1. diamond cubic Si [Fd-3m], Ga on Si's site next to interstitial H: HSE net spin moment at charge 0 0 μB
2. zinc blende SiGe, B_Si–P_Ge complex, an ordered alloy: HSE (remark: B_Si–P_Ge(0) can rearrange into a lower defect) net spin moment at charge 0 0 μB